| Formula | System | Theory | Remark | Result |
|---|---|---|---|---|
| amorphous InGaZnO₄ | In atom (with a share of the trapped electrons; neighbours O at 2.19, 2.30, 2.37 and 2.56 Å; nearest metal Zn at 2.87 Å; 2.26 Å from the defect) at an O vacancy holding one H (charge -1; as H on metal; the missing O was bonded to 2 In and 2 Zn; nearest metals Zn at 1.6 Å, Zn at 2.2 Å, In at 2.3 Å, In at 2.6 Å and Zn at 3.1 Å) | r2SCAN | such values missed their lab check, which had only other elements; a learned potential made the glass; it may ionize in a larger cell; metals trap two of the electrons, and in HSE06 such forms are almost never as stable as charge +1; includes a lasting rearrangement of the glass | ¹¹⁵In quadrupolar coupling constant C_Q -264 MHz; EFG asymmetry parameter η 0.36 |
| amorphous SiO₂ surface with OH at an areal density of 4.1 nm⁻² | C atom (in a molecule with no bond to the surface; bonded to H, 2 C and Hf; one of 8 alike) of intact adsorbed Hf(MeCp)2Me(OMe), coverage 0.69 per nm² | r2SCAN ΔSCF on r2SCAN+rVV10 geometries | its lab check passed, but had no case like this; one small patch, and a learned potential made the glass; the surface is metastable, as it has a lower form | C 1s XPS peak position on a binding-energy scale zeroed at the adsorbate-free surface's vacuum level and calibrated with one measured line 290.01 eV |